Calculated properties

compound; symmetry; case; theory; result
Tl3AsO4 (thallous arsenate); P63, #173; (10-10) facet, Tl-terminated, with O and Tl beneath, from the bulk band edges; r²SCAN; ionisation energy 5.53 eV
TeOF2 (100) surface; P21, #4; terminated by half a layer of F, with Te beneath, from the bulk band edges; HSE; E_vac − E_CBM 2.73 eV